RPBE at r²SCAN's lattice run on Si-I, pair made of Sn at a substitutional site and a native Si interstitial, charge state +2, C_2v symmetry finished: mean Si–Si distance (defect Si to 4 neighbours, 64-site cell, 1 k-point) = 2.479 Å